wurtzite InSb (space group P63mc), (11-20) surface, 6.9 Å film
functional: DFT (r2SCAN)
valence band maximum below the vacuum level: 5.13 eV
observed: InSb (F-43m): ionisation energy = 4.77 eV (photothreshold)